Simulation summary

Task: estimate the optB86b-vdW result for PSnF7 (space group P-1).
Answer: calculated bandgap 5.04 eV